{"compound": "Hf0.5Zr0.5O2 (polar orthorhombic, Pca2_1) co-doped with Gd on 12.5% and Ce on 6.25% of cation sites, with charge-compensating vacancies on 3.12% of the O sublattice", "system": "stress-free, Hf13Zr13Gd4Ce2O62 SQS supercell, one configuration", "method": "r²SCAN+rVV10", "remark": "the polar phase is strongly distorted; a more distorted form of the stress-free polar phase is lower", "volume per cation site [Å³]": 34.71, "mean polar displacement of the anions from their fluorite sites [Å]": 0.167}
{"compound": "zinc blende AlN with In on 50% of the cation sites", "system": "stress-free, one quasi-random Al24In24N48 cell", "method": "r²SCAN+rVV10", "volume per cation site [Å³]": 25.41}
{"compound": "scandium-doped wurtzite GaN (41.7% of cation sites)", "system": "(0001) thin film, -2% epitaxial strain, one Ga28Sc20N48 SQS supercell, lowest unconstrained path found for ferroelectric switching of 48 f.u.", "method": "r²SCAN+rVV10", "volume per cation site (at the transition state) [Å³]": 25.15, "c/a ratio (at the transition state)": 1.667, "computed band gap (at the transition state) [eV]": 2.9}
{"compound": "Pbca-ZrO2 (antipolar orthorhombic polymorph)", "system": "εxx = εyy = 0% referred to the polar phase's (111) plane, this phase's own lowest-energy orientation", "method": "r²SCAN+rVV10", "volume per cation site [Å³]": 33.74, "mean in-plane stress (positive if tensile) [GPa]": 1.0}